- Mg2CdZnO4 (P3m1), (11-20) surface, 8.3 Å film: PBE ionization potential 5.61 eV
- tetragonal ZnMg₄O₅(110) (#87), 4.7 Å film: PBE ionization potential 4.64 eV
- alpha-lead(II) oxide, 2D sheet, 3 layers: LDA ionization potential 4.49 eV
- matlockite-type bismuth oxychloride, 2D sheet, 3 layers: PBE+D3(BJ) ionization potential 7.48 eV
- monoclinic WSeS (tungsten sulfoselenide) (#12), 2D sheet, 1 layer: r²SCAN+D3(BJ) ionization potential 5.57 eV
- trigonal SnSi₂(112̄0) (#156), 8.2 Å film, hydrogen-capped: PBEsol ionization potential 4.62 eV
- Bi2Te3 (R-3m), sheet, 2 layers: PBE+D3(BJ) ionization potential 5.01 eV [measured: Bi2Te3 (R-3m): ionisation energy 5.3 eV (photoemission threshold)]
- tetragonal KAlF₄ (potassium tetrafluoroaluminate) (#119), (100) slab, 7.3 Å film: PBEsol ionization potential 9.06 eV
- WMoSe3Te (C2/m), sheet, 1 layer: r²SCAN (remark: doubtful) ionization potential 5.50 eV
- rhombohedral K₄SeTe(112̄0) (#166), 11.1 Å film: PBE ionization potential 3.72 eV
- trigonal Al₂AsP(112̄0) (#156), 9.8 Å film: rSCAN ionization potential 5.86 eV
- GeBiSbSe4 (R3m), sheet, 1 layer: rev-vdW-DF2 (remark: doubtful) ionization potential 5.12 eV
- GeSb2S2Te2 (R3m), sheet, 1 layer: rev-vdW-DF2 (remark: doubtful) ionization potential 5.18 eV
- PbSbO2Cl (Cmcm), (100) surface, 8.5 Å film: PBE ionization potential 5.77 eV
- In2AlSb3 (P3m1), (11-20) surface, 6.8 Å film: PBEsol ionization potential 4.73 eV
- InAl2N3, (11-20) film, about 10 Å thick (on the ordered crystal's own axes): PBEsol ionization potential 5.28 eV
- rhombohedral MgCdSSe(112̄0) (#160), 6.3 Å film: HSE06@PBE ionization potential 6.65 eV
- monoclinic Au₄O₃S₃(100) (#5), 12.9 Å film: PBEsol ionization potential 5.79 eV
- trigonal HgSrBaAs₂(112̄0) (#156), 6.9 Å film: PBE ionization potential 3.89 eV
- HfO2 (Pbca), (001) surface, 5.0 Å film: MS2 ionization potential 7.47 eV
- orthorhombic zinc germanium nitride(100) (#33), 13.6 Å film: PBE ionization potential 5.22 eV
- LaYO3 (P3m1), (11-20) surface, 3.8 Å film: PBEsol ionization potential 4.42 eV
- trigonal CrI₃ (chromium triiodide) (#151), 2D sheet, 1 layer: LDA ionization potential 5.86 eV
- HfSSe (P21/m), sheet, 1 layer: PW91 ionization potential 6.02 eV